DFT results

- Si at the Σ3 (111)[1-10] symmetric tilt grain boundary in fcc Ir, one solute atom per 0.77 nm²: RPBE (remark: the same calculation in r2SCAN missed its lab check) min E_seg vs. substitutional solute in bulk Ir (E_seg < 0: segregation favored) -0.12 eV